Computed values

Calculations on BaGaTaO5 (C2/c) with SevenNet-l3i5 (machine-learned potential) yield a volume of 15.0 Å³ per atom. With MS1, we obtain for a Cr-on-Re substitution (Cr_Re) (next to 3 Re, 1 S, 3 Se and 2 Te) in Re2SSe2Te (P-1, #2) (1 in 12) (remark: doubtful: it includes the strain energy of another functional's geometry) a ΔE_sub of -0.08 eV. With vdW-DF2, we obtain for B substituting for N (next to 2 Nb and 4 Ti) in Ti3Nb2C2N3 (I4/mmm) (1 in 15) a DOS within ~0.4 eV of E_F of 0.402 states/eV per atom. Calculations on Cu substituting for Au in LaAuSi (P63/mmc) (25% Cu) with HSE12s+SOC yield a DOS within ~0.4 eV of E_F of 0.424 states/eV per atom. Calculations on a neutral Ti-on-In antisite (Ti_In) in HfTiInN (P-3m1, #164) (32-atom cell, from the pure elements) with DFT-r2SCAN yield a formation energy of 0.78 eV. Calculations on a neutral Hf vacancy defect (Vac_Hf) (next to 4 S and 2 Se) in a sheet of Hf5S8Se2 (30-atom cell, from the pure elements) with DFT-PBEsol (remark: doubtful: the cell, or its vacuum, may be too small for this result) yield a formation energy of 7.08 eV. With SevenNet-l3i5 (machine-learned potential), we obtain for Al3B3As4Sb2 (P3m1) a C44 of 28.01 GPa, a Poisson's ratio (Hill) of 0.296 and a H_V (empirical estimate) of 4.899 GPa. Calculations on the (100) face of Zn2TaN3 (Cmc2_1, #36) (4.9 Å film) with DFT-r2SCAN yield an electron affinity (EA) of 3.25 eV. Calculations on gadolinium diboride (P6/mmm, #191) with PBEsol+U yield a magnetization M of 2.45 μB per atom. Calculations on the (11-20) surface of CoAg (P3m1) (6.7 Å film) with DFT-r2SCAN yield a work function of 4.20 eV. Calculations on the (100) face of BaAg2SnS2Se2 (C2, #5) (12.3 Å film) with DFT-HSE06 yield an electron affinity (EA) of 3.75 eV. Calculations on the (100) face of monoclinic hafnium(IV) oxide (P2_1/c, #14) (5.0 Å film) with PET-OMAD-S (machine-learned potential) yield a surface energy σ of 1.64 J m-2. With DFT-r2SCAN, we obtain for the (110) face of ZrW4Mo5 (P4/mmm, #123) (6.7 Å film) a work function of 4.69 eV. Calculations on Ca2Zn4Ga3Al (C222) with DFT-HSE06 yield a DOS within ~0.4 eV of E_F of 0.296 states/eV per atom. Calculations on TiMnFeCo (F-43m) with DFT-PBEsol yield a K_0 of 210 GPa. With r²SCAN+rVV10, we obtain for a freestanding sheet of Nb2CSe2 (R-3m, #166) (3 layers) (remark: doubtful: the differences between the cells may be largely numerical noise or rounding) a work function of 5.21 eV. Calculations on the neutral Cl self-interstitial (Cl_i) in Rb2PdF2Cl2 (Pmm2, #25) (28-atom cell, from the pure elements) with optPBE-vdW (remark: doubtful: it includes the strain energy of another functional's geometry) yield a formation energy of 0.36 eV. With DFT-HSE06, we obtain for Ga substituting for Cd (next to 1 Se and 3 Te) in Cd3ZnSeTe3 (Pmm2) (1 in 12) (remark: doubtful: it includes the strain energy of another functional's geometry) a ΔE_sub of 1.32 eV. With r²SCAN+rVV10+SOC, we obtain for an As-on-P substitution (As_P) in Ni8In2P (P4/mmm, #123) (1 in 4) a DOS within ~0.4 eV of E_F of 0.788 states/eV per atom. With AM05, we obtain for Hf substituting for Ca in BaCaPt2Ga2 (P-3m1) (1 in 4) (remark: doubtful: it includes the strain energy of another functional's geometry) a ΔE_sub of -0.43 eV. With revTPSS, we obtain for Ni3ZnN (Pm-3m) a DOS within ~0.4 eV of E_F of 0.716 states/eV per atom. With PET-OMAD-S (machine-learned potential), we obtain for Ba3Pd3Ga2SiGe6 (Fmm2, #42) an isotropic shear modulus μ (Hill approximation) of 35.32 GPa, a modulus of elasticity (Hill average) of 90.88 GPa, a highest phonon frequency at q = 0 for the cell used in the calculation of 268.0 cm⁻¹, a mixing energy relative to BaPdSiGe2 and BaPdGaGe2 in the I4mm structure of -1.096 meV/atom, a Poisson's ratio (Hill) of 0.286 and a polycrystalline longitudinal sound velocity of 4.099 km/s. Calculations on a Bi-on-S substitution (Bi_S) in orthorhombic AgCNS (1 in 8) with DFT-r2SCAN yield a unit cell dimension a of 7.138 Å, a b-axis lattice constant of 11.36 Å, an avg. dopant–NN distance of 2.231 Å and a ΔV_atom/V_atom of 3.395 %. Calculations on the (101) face of Nb2MoGa2 (P4/mbm, #127) (9.3 Å film) with DFT-PBEsol yield a surface energy σ of 2.56 J m-2. Calculations on an As-on-Se substitution (As_Se) (site 4 of 4) in a sheet of Ge6SnSe8 (1 in 16) with DFT-PBEsol yield an electron affinity (EA) of 4.94 eV. With DFT-PBEsol, we obtain for the (0001) face of Fe4CoAl2 (R-3m, #166) (11.5 Å film) a magnetization M of 1.15 μB per atom. Calculations on the (10-10) face of Mg3RhCu2 (P-3m1, #164) (3.8 Å film) with r²SCAN+D3(BJ)-ATM yield a calculated energy band gap of 0.00 eV. Calculations on Sn4Hg2Se3Te3 (Pm, #6) with DFT-HSE06 yield a calculated energy band gap of 0.82 eV. Calculations on Co3Cu5 (R-3m) with MACE-MPA-0 (machine-learned potential) yield a lowest optical-branch frequency at the BZ center (negative for an imaginary mode) of 45.09 cm⁻¹. Calculations on Hf6AlAs2 (P-62m, #189) with DFT-r2SCAN yield a volumetric mass density of 11.83 g/cm^3, an avg. NN distance r_NN of 2.766 Å, a unit cell dimension a of 7.251 Å, a unit-cell parameter c of 3.847 Å and an average distance d_avg from Hf to the 11 nearest atoms of 3.039 Å. Calculations on a Fe-on-Co substitution (Fe_Co) in YCoAl5 (P4/mmm, #123) (16.7% Fe) with DFT-r2SCAN yield a DOS within ~0.4 eV of E_F of 0.300 states/eV per atom. Calculations on an Al-on-Si substitution (Al_Si) in Ag4Si (Cc, #9) (1 in 6) with DFT-HSE06 yield a ΔE_sub of 0.03 eV.